Calculated properties

HgGeSe (#156) / LDA / average DOS within approximately ±0.4 eV of the Fermi level 0.236 states/eV per atom
Ag4Al3 (R3), neutral Al vacancy, 28-atom cell / PBEsol / average DOS within approximately ±0.4 eV of the Fermi level 0.284 states/eV per atom
Zr2VCo2Cu (C2/m) / PBEsol / average DOS within approximately ±0.4 eV of the Fermi level 1.090 states/eV per atom / isotropic shear modulus μ (Hill approximation) 73.26 GPa / polycrystalline Young's modulus (Hill) 193.1 GPa / highest phonon frequency at q = 0 for the cell used in the calculation 307.1 cm-1 / mixing energy relative to Zr₂VCo₃ and Zr₂VCu₃ in the R3̄m structure 22.43 meV/atom / Voigt-Reuss-Hill Poisson ratio ν_VRH 0.318
InPd₁₂Zr₃ (#123) / vdW-DF2 / average DOS within approximately ±0.4 eV of the Fermi level 0.158 states/eV per atom
FeCoNi3Pt3 (C2/m) / HSE06 / average DOS within approximately ±0.4 eV of the Fermi level 0.254 states/eV per atom / spin polarization near E_F -22.91 % / isotropic shear modulus μ (Hill approximation) 63.17 GPa / polycrystalline Young's modulus (Hill) 169.9 GPa / maximum local spin moment 3.588 Bohr magnetons / Voigt-Reuss-Hill Poisson ratio ν_VRH 0.345
L12 Al₃Ti, Co on the Ti site (CoTi), sublattice concentration 1/8 / PBEsol / average DOS within approximately ±0.4 eV of the Fermi level 0.499 states/eV per atom
YNiSn (P31m) / PBEsol / average DOS within approximately ±0.4 eV of the Fermi level 0.439 states/eV per atom
SrCoNiP2 (I-4m2), neutral Ni vacancy, 25-atom cell / r2SCAN / average DOS within approximately ±0.4 eV of the Fermi level 0.545 states/eV per atom / spin polarization near E_F -1.17 % / total spin moment m_s of the cell 6.369 Bohr magnetons / maximum local spin moment 1.154 Bohr magnetons
La2Pd4Al3Si (P-4m2), neutral Pd vacancy (site 1 of 3), 30-atom cell / GAM / average DOS within approximately ±0.4 eV of the Fermi level 0.670 states/eV per atom
PdIr₂Y₃ (#65), neutral Pd on the Ir site (PdIr), simulation box of 24 atoms / v2-sregTM / average DOS within approximately ±0.4 eV of the Fermi level 0.482 states/eV per atom
AlAg₃Au₄ (#123), neutral Al on the Au site (AlAu) (12-fold site), simulation box of 32 atoms / MS1 / average DOS within approximately ±0.4 eV of the Fermi level 0.269 states/eV per atom
ZrTi5C6 (P4/mmm), N substituting for C (site 3 of 4), 1 in 24 / MGGAC / average DOS within approximately ±0.4 eV of the Fermi level 0.131 states/eV per atom
In₅AgY (#123), Zn on the In site (ZnIn) (12-fold site), sublattice concentration 1/20 / PBEsol / average DOS within approximately ±0.4 eV of the Fermi level 0.412 states/eV per atom
La₆As₃TeSe₂ (#2), neutral La vacancy (VLa) (next to 3 As, 1 Se and 2 Te), simulation box of 36 atoms / PBEsol / average DOS within approximately ±0.4 eV of the Fermi level 0.352 states/eV per atom
IrHf₆Sb₂ (#157), neutral Ir on the Hf site (IrHf) (14-fold site), simulation box of 27 atoms / r2SCAN / average DOS within approximately ±0.4 eV of the Fermi level 0.604 states/eV per atom
CoIrMnGe (#216), Sn on the Ge site (SnGe), Sn doping level: 25% / LDA / average DOS within approximately ±0.4 eV of the Fermi level 0.526 states/eV per atom / spin polarization near E_F 12.55 % / total spin moment m_s of the cell 19.98 Bohr magnetons / maximum local spin moment 3.248 Bohr magnetons